DFT results

m-ZrO₂, F–F defect pair (F_O–Fᵢ), charge 0, on the O site with 3 Zr at 2.05 to 2.16 Å, atom: Zr with 6 O at 2.05 to 2.33 Å and 2 F at 2.31 to 2.44 Å, 2.3 Å from the defect by r²SCAN → net Bader charge on Zr in the ground state 2.69 e, Bader charge difference Δq of Zr (defective minus pristine crystal) 0.03 e
zircon-type ZrSiO₄, Al replacing Si (Al_Si), charge -1, atom: Zr with 8 O at 2.14 to 2.30 Å, 3.0 Å from the defect by r²SCAN → net Bader charge on Zr in the ground state 2.74 e, Bader charge difference Δq of Zr (defective minus pristine crystal) -0.01 e
HfZrO₄ (Pc, #7), Ti replacing Hf (Ti_Hf), defect with net charge 0 in the polar orthorhombic polymorph, (001) planes occupied alternately by hafnium and zirconium by r²SCAN → Bader partial charge q on one zirconium atom lying 4.0 Å from the defect center 2.67 e, Bader partial charge q on one oxygen atom lying 4.4 Å from the defect center -1.34 e
α-cristobalite SiO2(101) with 4.9 single silanols per nm², Zr atom (in C6H18N3Zr; bonded to 3 N, and to 2 O of the surface) of the adsorbed product of the step O-H* + Zr(NMe2)4 → O-Zr(NMe2)3* + HNMe2, coverage 0.61 per nm² by r2SCAN on r2SCAN+rVV10 geometries (remark: the product may have lower forms) → Zr Bader charge (ground state) 2.44 e, Bader charge of Zr with the core hole (hole charge included) 2.39 e, adsorbate's uptake of Bader electrons in response to core ionisation (overstates the charge transfer) 0.22